{"compound": "Zr3Co2", "space_group": "Immm", "method": "r2SCAN", "states at the Fermi level per eV per atom of its element (Zr 4d)": 0.85, "states at the Fermi level per eV per atom of its element (Co 3d)": 0.78}
{"compound": "In5Ag3La2", "space_group": "Cmc21", "method": "r2SCAN", "states at the Fermi level per eV per atom of its element (La 5d)": 0.77, "states at the Fermi level per eV per atom of its element (La 4f)": 0.090, "states at the Fermi level per eV per atom of its element (Ag 4d)": 0.055, "states at the Fermi level per eV per atom of its element (In 5s)": 0.051, "states at the Fermi level per eV per atom of its element (In 5p)": 0.33}
{"compound": "RuNdSi2", "space_group": "P21/m", "method": "r2SCAN", "states at the Fermi level per eV per atom of its element (Nd 5d)": 0.55, "states at the Fermi level per eV per atom of its element (Ru 4d)": 0.45, "states at the Fermi level per eV per atom of its element (Si 3p)": 0.21}
{"compound": "Sc6PdAu5", "space_group": "Cmmm", "method": "r2SCAN", "states at the Fermi level per eV per atom of its element (Sc 3d)": 0.72, "states at the Fermi level per eV per atom of its element (Pd 4d)": 0.19, "states at the Fermi level per eV per atom of its element (Au 5d)": 0.088}
{"compound": "Cr2N", "space_group": "P2/c", "method": "r2SCAN", "states at the Fermi level per eV per atom of its element (Cr 3d)": 0.13, "states at the Fermi level per eV per atom of its element (N 2p)": 0.029}
{"compound": "In2La2Ge", "space_group": "Cmcm", "method": "r2SCAN", "states at the Fermi level per eV per atom of its element (La 5d)": 0.72, "states at the Fermi level per eV per atom of its element (La 4f)": 0.065, "states at the Fermi level per eV per atom of its element (In 5s)": 0.021, "states at the Fermi level per eV per atom of its element (In 5p)": 0.22, "states at the Fermi level per eV per atom of its element (Ge 4s)": 0.005, "states at the Fermi level per eV per atom of its element (Ge 4p)": 0.12}
{"compound": "GaCuPtMg", "space_group": "F-43m", "method": "r2SCAN", "states at the Fermi level per eV per atom of its element (Pt 5d)": 0.24, "states at the Fermi level per eV per atom of its element (Cu 3d)": 0.087, "states at the Fermi level per eV per atom of its element (Ga 4s)": 0.086, "states at the Fermi level per eV per atom of its element (Ga 4p)": 0.45}
{"compound": "CuBaSe2", "space_group": "P4/nmm", "method": "r2SCAN+rVV10", "states at the Fermi level per eV per atom of its element (Ba 5d)": 0.035, "states at the Fermi level per eV per atom of its element (Cu 3d)": 0.35, "states at the Fermi level per eV per atom of its element (Se 4p)": 0.43}
{"compound": "Y2Pt3AuGe4", "space_group": "P-4m2", "method": "r2SCAN", "states at the Fermi level per eV per atom of its element (Y 4d)": 0.63, "states at the Fermi level per eV per atom of its element (Pt 5d)": 0.29, "states at the Fermi level per eV per atom of its element (Au 5d)": 0.13, "states at the Fermi level per eV per atom of its element (Ge 4s)": 0.10, "states at the Fermi level per eV per atom of its element (Ge 4p)": 0.31}
{"compound": "Au2Cu", "space_group": "I4/mmm", "method": "r2SCAN", "states at the Fermi level per eV per atom of its element (Cu 3d)": 0.10, "states at the Fermi level per eV per atom of its element (Au 5d)": 0.088}
{"compound": "Ir2Al2Si", "space_group": "P-3m1", "method": "r2SCAN", "states at the Fermi level per eV per atom of its element (Ir 5d)": 0.41, "states at the Fermi level per eV per atom of its element (Al 3p)": 0.20, "states at the Fermi level per eV per atom of its element (Si 3p)": 0.22}
{"compound": "Y4NS3", "space_group": "I4/mmm", "method": "r2SCAN", "states at the Fermi level per eV per atom of its element (Y 4d)": 0.58, "states at the Fermi level per eV per atom of its element (N 2p)": 0.071, "states at the Fermi level per eV per atom of its element (S 3p)": 0.054}